{"formula": "monoclinic hafnia", "case": "Cu-Ca pair (Cu_i–Ca_Hf), charge 0, spin 1/2, about C1 symmetry, nucleus: O with 1 Cu at 1.94 Å and 3 Hf at 2.15 to 2.21 Å, 1.94 Å from the atom with the most spin", "xc": "r²SCAN on HSE06 geometries", "remark": "in a test radical the isotropic part was over 25% off the all-electron value", "¹⁷O hyperfine coupling (A_xx + A_yy + A_zz)/3 [MHz]": -45.5, "anisotropic ¹⁷O hyperfine coupling constant b (A∥ = a + 2b) [MHz]": -17.4}
{"formula": "rock-salt magnesia", "case": "Li-Li pair (LiMg–LiMg), charge -1, spin 1/2, about C2v symmetry, nucleus: O with 4 Mg at 2.04 to 2.06 Å and 2 Li at 2.10 to 2.11 Å, 3.12 Å from the atom with the most spin", "xc": "DD-PBE0 on HSE06 geometries", "remark": "HSE06, which gave the structure, may spread the hole too far", "¹⁷O hyperfine coupling (A_xx + A_yy + A_zz)/3 [MHz]": -7.18, "anisotropic ¹⁷O hyperfine coupling constant b (A∥ = a + 2b) [MHz]": -7.80, "eQV_zz/h at the ¹⁷O nucleus [MHz]": -0.88, "site spin magnetisation (Voronoi-cell integration) [electrons]": 0.045}
{"formula": "theta-aluminum oxide", "case": "vacancy-F pair (VO–FO), charge 0, spin 1/2, on the O site with 3 Al at a mean 1.83 Å and the O site with 3 Al at a mean 1.79 Å, about C1 symmetry, nucleus: O with 3 Al at 1.78 to 1.84 Å, 3.39 Å from the atom with the most spin", "xc": "DD-PBE0 on HSE06 geometries", "¹⁷O hyperfine coupling (A_xx + A_yy + A_zz)/3 [MHz]": -45.2, "anisotropic ¹⁷O hyperfine coupling constant b (A∥ = a + 2b) [MHz]": -3.97, "eQV_zz/h at the ¹⁷O nucleus [MHz]": 2.69, "site spin magnetisation (Voronoi-cell integration) [electrons]": 0.032}
{"formula": "ordered Hf0.5Zr0.5O2", "sg": "Pc, No. 7", "case": "Ti-C pair (TiHf–CO), polar orthorhombic phase, Hf and Zr in alternate (001) planes, charge +1, spin 1/2, on the O site with 2 Hf and 1 Zr at a mean 2.11 Å, about C1 symmetry, nucleus: O with 2 Zr at 2.00 to 2.08 Å and 1 Ti at 2.33 Å, 2.64 Å from the atom with the most spin", "xc": "r²SCAN on HSE06 geometries", "remark": "this charge is never the stable one; in a test radical the isotropic part was over 25% off the all-electron value", "¹⁷O hyperfine coupling (A_xx + A_yy + A_zz)/3 [MHz]": -14.5, "anisotropic ¹⁷O hyperfine coupling constant b (A∥ = a + 2b) [MHz]": -4.42}
{"formula": "β-gallium(III) oxide", "case": "Mg-F pair (MgGa–FO), charge +1, spin 1/2, on the O site with 3 Ga at a mean 1.91 Å and the Ga site with 6 O at a mean 2.00 Å, about C1 symmetry, nucleus: O with 3 Ga at 1.84 to 1.97 Å, 3.04 Å from the atom with the most spin", "xc": "PBEsol on HSE06 geometries", "¹⁷O hyperfine coupling (A_xx + A_yy + A_zz)/3 [MHz]": -4.43, "anisotropic ¹⁷O hyperfine coupling constant b (A∥ = a + 2b) [MHz]": -8.94, "eQV_zz/h at the ¹⁷O nucleus [MHz]": 3.95, "site spin magnetisation (Voronoi-cell integration) [electrons]": 0.057}
{"formula": "monoclinic ZrO2", "sg": "P21/c", "case": "Ta on Zr's site next to interstitial H, charge -1, spin 1/2, about C1 symmetry, nucleus: O with 3 Zr at 2.14 to 2.23 Å and 1 Ta at 2.23 Å, 2.23 Å from the atom with the most spin", "xc": "DFT-HSE06", "¹⁷O hyperfine coupling (A_xx + A_yy + A_zz)/3 [MHz]": 0.27, "anisotropic ¹⁷O hyperfine coupling constant b (A∥ = a + 2b) [MHz]": -3.33, "eQV_zz/h at the ¹⁷O nucleus [MHz]": -1.24, "asymmetry of the EFG tensor": 0.25, "site spin magnetisation (Voronoi-cell integration) [electrons]": 0.033, "p contribution to the site's PAW-sphere spin magnetisation [electrons]": 0.005}
{"formula": "cubic yttria", "sg": "Ia-3, No. 206", "case": "Ge-Ge pair (GeY–GeY), charge -1, spin 1/2, on the Y site with 6 O at a mean 2.28 Å and the Y site with 6 O at a mean 2.28 Å, about C1 symmetry, nucleus: O with 3 Y at 2.17 to 2.21 Å, 2.75 Å from the atom with the most spin", "xc": "DD-PBE0 on HSE06 geometries", "remark": "this charge is never the stable one", "¹⁷O hyperfine coupling (A_xx + A_yy + A_zz)/3 [MHz]": -15.9, "anisotropic ¹⁷O hyperfine coupling constant b (A∥ = a + 2b) [MHz]": -4.60, "eQV_zz/h at the ¹⁷O nucleus [MHz]": 0.90, "site spin magnetisation (Voronoi-cell integration) [electrons]": 0.033}
{"formula": "quartz (silicon dioxide)", "sg": "P3221, No. 154", "case": "Cu-C pair (Cu_i–C_O), charge +2, spin 1/2, about C1 symmetry, nucleus: O with 2 Si at 1.60 to 1.61 Å, 2.67 Å from the atom with the most spin", "xc": "DD-PBE0 on HSE06 geometries", "remark": "may be spin-contaminated", "¹⁷O hyperfine coupling (A_xx + A_yy + A_zz)/3 [MHz]": -22.8, "anisotropic ¹⁷O hyperfine coupling constant b (A∥ = a + 2b) [MHz]": -4.57, "eQV_zz/h at the ¹⁷O nucleus [MHz]": -5.08, "site spin magnetisation (Voronoi-cell integration) [electrons]": 0.032}
{"formula": "hafnon (hafnium orthosilicate)", "case": "P-La pair (PSi–LaHf), charge -1, spin 1/2, about C1 symmetry, nucleus: O with 1 P at 1.61 Å and 2 Hf at 2.18 to 2.30 Å, 1.61 Å from the atom with the most spin", "xc": "DFT-HSE06", "remark": "this charge is never the stable one", "¹⁷O hyperfine coupling (A_xx + A_yy + A_zz)/3 [MHz]": -35.8, "anisotropic ¹⁷O hyperfine coupling constant b (A∥ = a + 2b) [MHz]": -6.73, "eQV_zz/h at the ¹⁷O nucleus [MHz]": -5.78, "asymmetry of the EFG tensor": 0.46, "site spin magnetisation (Voronoi-cell integration) [electrons]": 0.044, "atomic s spin population ρ_s (PAW sphere) [electrons]": 0.004}
{"formula": "sinoite (disilicon dinitride oxide)", "case": "O-F pair (ON–FO), charge +1, spin 1/2, about C1 symmetry, nucleus: O with 2 Si at 1.60 to 1.64 Å, 3.51 Å from the atom with the most spin", "xc": "DD-PBE0 on HSE06 geometries", "remark": "this charge is never the stable one", "¹⁷O hyperfine coupling (A_xx + A_yy + A_zz)/3 [MHz]": -2.78, "anisotropic ¹⁷O hyperfine coupling constant b (A∥ = a + 2b) [MHz]": -1.63, "eQV_zz/h at the ¹⁷O nucleus [MHz]": -5.67, "site spin magnetisation (Voronoi-cell integration) [electrons]": 0.019}